Calculated properties

When TiSnO3 (P2_1/m, monoclinic) is calculated with PBEsol, the mean atomic volume is 14.2 Å^3/atom.
We ran HSE06 on MoTi5(110) surface (P-1, triclinic) (5.3 Å film) and found that its computed band gap is 0.00 eV.
When Pt3Cu (P4/mmm) is calculated with PBEsol, the computed band gap is 0.00 eV.
We ran LDA on NiSn2 (Pnma) (remark: doubtful: it includes the strain energy of another functional's geometry) and found that its enthalpy of formation is -0.20 eV per atom.
We ran r2SCAN on Si incorporated on the Al sublattice in Al3PdHf2 (P6_3/mmc, hexagonal) (1 in 18) and found that its electronic DOS in a window of about ±0.4 eV centered on the Fermi energy is 0.720 states/eV per atom.
We ran r2SCAN on Ge substituting for Bi in rhombohedral Bi (R-3m) (1 in 32) (remark: doubtful) and found that its ΔE_sub is 0.74 eV.
When AuAg3Se2(10-10) surface (R32, rhombohedral) (8.4 Å film) is calculated with PET-OMAD-S (machine-learned potential), the specific surface energy is 0.16 J/m2.
We ran r2SCAN on Ba2MgAl3Ge4 (P-4m2) and found that its a is 4.768 angstrom and its lattice constant c is 10.28 angstrom.
When the (10-10) surface of Ni3Al (P63/mmc) (8.7 Å film) is calculated with HSE06, the electronic DOS in a window of about ±0.2 eV centered on the Fermi energy is 0.358 states/eV per atom, the spin polarization near E_F is -6.55 % and the maximum local spin moment is 1.001 Bohr magnetons.
We ran r2SCAN on Fe2YGeP (I4mm, tetragonal) and found that its electronic DOS in a window of about ±0.4 eV centered on the Fermi energy is 0.595 states/eV per atom.
When Cd2BeO3(110) surface (Cmc2_1, orthorhombic) (5.0 Å film) is calculated with HSE12, the CBM depth below vacuum is 3.47 eV.
We ran r2SCAN on Al incorporated on the Ge sublattice in stannite ZnCu2GeTe4 (1 in 5) and found that its a is 6.018 angstrom, its lattice constant c is 11.98 angstrom, its average distance from the impurity site to the 4 nearest atoms is 2.631 angstrom and its change in cell volume per atom is -0.448 %.